cubic Ba$_{2}$SnTiO$_{6}$ in Fm$\bar{3}$m, uniaxial strain ∥ [110]: -4.5%
functional: HSE
density: 6.869 g/cm³
mean NN distance: 2.122 Å
distance from tin to the closest atom in its first coordination shell: 2.041 Å
maximum distance from Sn to its first-shell neighbors: 2.099 Å
mean lateral strain ε$_{lat}$: 1.204 %